Simulation summary

With SCAN, we obtain for CdMn$_{2}$ZnTe$_{4}$ (R3m, #160) (+1.6% axial strain in the [11$\bar{2}$0] direction) a net magnetic moment of 1.2 μB per atom.